Calculated properties

crystal; space group; theory; result
Cs3Pm3PuS8; R-3m; r2SCAN+rVV10; "valence-band hole effective mass within the ab plane 1.1 m0; hole effective mass along [001] 18 m0"
YSc2Ni9; R-3m; r2SCAN+SOC; "anisotropy constant K -0.18 MJ/m³; E_MAE -0.019 meV per magnetic atom; magnetic polarization J (spin only) 0.14 T"
Rb3InSb2; Ibam; r2SCAN+rVV10; cell volume per atom 42.5 Å³ per atom
Co2PaO6; P-31m; r2SCAN+U; "electron effective mass m_n* (density of states) 13 m0; effective DOS N_c (T = 300 K) 1.2e+21 cm^-3; ΔE to next CB (same spin) 0.00 eV; hole effective mass 2.7 m0; hole density-of-states effective mass 3.4 m0; effective density of states at the valence band edge at room temperature 1.5e+20 cm^-3"
ZnSnP4O12; C2/c; r2SCAN; "m_e* (2° from a*) 1.2 m0; electron mass 2° off the c-axis 2.3 m0; effective mass of electrons along the crystallographic b axis 2.6 m0"
CaLaMg14; P-6m2; r2SCAN; "magnitude of C_Q(La) 19.1 MHz; maximum lanthanum nuclear quadrupole resonance (NQR) frequency 4.09 MHz"
Y5BiSe5; C2/m; r2SCAN+rVV10; "CIELAB lightness 52; CIELAB a* -7; b* -6; C* 9"
PbAl2Cl8; C2/c; r2SCAN+rVV10 shifted to the HSE06 gap; "optical absorption edge at 1 μm⁻¹ (direct transitions only) 5.39 eV; calculated onset–gap separation (E_onset − E_gap) 0.06 eV; optical absorption edge at 10 μm⁻¹ (direct transitions only) 5.73 eV; direct absorption coefficient at 589 nm 0.00 per μm; η_max of an ideal 0.5 μm thick solar cell (direct transitions only) 0.0 %"
C11H7Co2N3O7; P-1; r2SCAN+rVV10; "energy separation between the spin-up and spin-down valence band maxima 0.16 eV; energy of the other spin channel's band edge above the conduction band minimum 0.05 eV"
CrMn2Ir; P4/mmm; r2SCAN; "mean Bader basin volume V_Bader of Cr 12.1 Å3; mean Bader basin volume V_Bader of Mn 11.4 Å3; mean Bader basin volume V_Bader of Ir 21.1 Å3"
Sc8As4PS3; R-3m; r2SCAN; cell volume per atom 19.2 Å³ per atom
RbTl2VCl6; R-3; r2SCAN+U+rVV10; cell volume per atom 29.3 Å³ per atom
SrZr5N7; Cmcm; r2SCAN; cell volume per atom 13.2 Å³ per atom
CaCoTe2O8; Cmmm; r2SCAN+U; abs(m_spin) on Co (SOC) 2.63 μ_B
Pt5Zn; Cmmm; r2SCAN; "Pt 5d partial density of states at the Fermi level per eV per Pt atom 0.84; Zn 3d partial density of states at the Fermi level per eV per Zn atom 0.010"
Ga3AsSe3; Cm; r2SCAN+rVV10; "effective mass of electrons along the crystallographic b axis 0.11 m0; electron mass 2° off the c-axis 0.12 m0; m_e* (2° from a*) 0.22 m0"